First-principles data

Task: estimate the DFT (r2SCAN) result for LaZr3Si4 (Pm) (-1.5% biaxial strain in the (001) plane).
Answer: volume 19.3 Å³ per atom

Q: What does rVV10 give for PtMoS2Te2 (P3m1)?
A: The volume is 22.6 Å³ per atom.